| Formula | Case | Functional | Remark | Lowest principal value of the elastic dipole (positive if it expands the crystal) (charge +2, Fermi level at the valence band top) [eV] | Middle principal value of the elastic dipole (positive if it expands the crystal) (charge +2, Fermi level at the valence band top) [eV] | Highest principal value of the elastic dipole (positive if it expands the crystal) (charge +2, Fermi level at the valence band top) [eV] |
|---|---|---|---|---|---|---|
| monoclinic hafnium dioxide | Al dopant on a Hf site paired with a N dopant on an O site, global-minimum configuration found for each charge state | DD-r2SCAN | not checked against measurements | -8.4 | 0.7 | 3.1 |